1. CoIr3(1 1 2) surface in I4/mmm, CoIr3 termination above CoIr3: r²SCAN outward relaxation of surface Co atoms relative to the slab center -0.01 Å, outward relaxation of surface Ir atoms relative to the slab center -0.06 Å